Computed values

PBEsol ΔSCF on r2SCAN+rVV10 geometries gives an F atom (in F5Mo; bonded to Mo, and to In of the surface; F-Mo 2.08 Å, F-surface In 2.12 Å) of reacted MoF6 (split into F5MoO (with O from the slab, on In) and F (on In)) on fluorinated bixbyite In2O3(111), with 3.4 bridging F per nm² (coverage 0.56 per nm²) (remark: its lab check passed, but had no case like this; other products may be lower) a core-level F 1s binding energy (from the vacuum level of the adsorbate-free surface, calibrated to one measured line) of 690.29 eV.
HSE06 ΔSCF on r2SCAN+rVV10 geometries predicts that a Cl atom (bonded to 3 La of the surface; accepting an H bond from O) of reacted SiHCl3 (split into Cl2HSi (on O) and Cl (on La)) on hexagonal La<sub>2</sub>O<sub>3</sub>(0001) hydroxylated to 10.0 OH groups/nm² (coverage 0.83 per nm²) (remark: not checked against measurements; one of several forms of this termination; the surface is metastable, as it has a lower form; other products may be lower; a little less sure, as it converged slowly) has a core-level Cl 2p3/2 binding-energy shift (relative to Cl bonded to Si in gaseous SiHCl3) of -4.96 eV.
PBEsol on rescaled r2SCAN geometries predicts that cleavage along a (100) plane doped with Hf at Ti sites in TiN (#225) (2.79 Hf per nm² or 1 per 4 primitive cells of the plane, neutral cell, cut between atomic planes 2.12 Å apart, with Ti and N outermost on both sides) (remark: not checked against measurements) has a change in the rigid work of separation per Hf atom (from the pure crystal's) of -0.43 eV, a peak traction (in rigid separation, estimated at r2SCAN's peak opening) of 31.6 GPa and a relative change in the peak traction (from the pure crystal's, estimated at r2SCAN's peak opening) of -5.8 %.
r2SCAN meta-GGA gives an O atom (bonded to 2 In and 1 Ga; 2.47 Å from the defect) at an O vacancy (charge 0; the missing O was bonded to 3 In and 1 Ga; nearest metals In at 1.7 Å, Ga at 2.1 Å, In at 2.3 Å, In at 2.4 Å and Ga at 3.0 Å) in non-crystalline In-Ga oxide of metal composition In:Ga = 1:2 (remark: not checked against measurements; a learned potential made the glass; with the core hole its sign may differ) an initial-state O 1s binding-energy shift (relative to its element's mean in the defect-free film) of -0.04 eV and an initial-state O 1s binding-energy shift (relative to the same atom without the defect) of 0.38 eV.
HSE06 on r2SCAN geometries predicts that an O atom (bonded to 1 In, 1 Ga and 2 Zn; 2.78 Å from the defect) at an O vacancy with one H 2.4 Å away (charge -1; as H on metal; the missing O was bonded to 3 Ga; the metals nearest to the vacant site are Ga at 1.4 Å, Zn at 2.0 Å, Ga at 2.3 Å, Zn at 3.0 Å and Ga at 3.2 Å) in non-crystalline In–Ga–Zn oxide with [In]:[Ga]:[Zn] = 1:2:1 (remark: such values missed their lab check; a learned potential made the glass; metals trap two of the electrons, and in HSE06 such forms are almost never as stable as charge +1) has a quadrupole coupling C_Q of ¹⁷O of -3.29 MHz.
optB86b-vdW on r2SCAN geometries gives dissolved Ag in Nb4N3 (I4/mmm) (rich limits set by the pure elements or spontaneous vacancies, ignoring other compounds) (remark: the same calculation in r2SCAN missed its lab check) an equilibrium activation energy of diffusion by Nb vacancies, from its most stable site (Nb-rich) of 5.20 eV and an equilibrium activation energy of diffusion by Nb vacancies, from its most stable site (N-rich) of 3.19 eV.
HSE06 hybrid DFT gives an O vacancy with 2 added F near the interface of Al<sub>2</sub>O<sub>3</sub> on Ga-terminated GaAs(001) (0.1 Å into the amorphous Al2O3 from interface 1, the upper cation-terminated (001) face of GaAs against Al2O3) (remark: one site in one model) a net spin moment (charge state 0) of 0.00 μB.
r2SCAN molecular dynamics predicts that the recoil ejection of SiBr from the surface of Br-substituted H:Si(100)-(2×1) (0.8 Br/nm² replacing H, originally one H per dimer atom) (kick along the outward normal to the group SiBr as a whole, which has 3 Si-Si bonds to the surface and whose Si lies 2.08 Å below the highest atom, 1.18 nm² cell at 0 K, one trajectory after a recoil of 19.06 eV, the departing fragment being the kicked atoms with any ligands that hung on them, less any that have broken away) has a kinetic energy of the departing fragment along the normal (at 72.03 fs) of 9.58 eV, a kinetic energy of the departing fragment along the normal (at 85.81 fs) of 8.73 eV and a kinetic energy of the departing fragment along the normal (at 98.13 fs) of 8.15 eV.